First-principles data

## diamond(100)-(2×1), with one H on each dimer atom, after replacing 1.0 H per nm² by Br, 1.01 nm^2 surface supercell
r2SCAN+rVV10 results
remark: from a provisional projection
mean ICOHP of the intact C–C back bonds before modification, for surface C bonded to 1 Br of the added atoms: -10.08 eV
final-state average ICOHP of the unbroken back bonds to C of surface C atoms having 1 added Br neighbors: -10.26 eV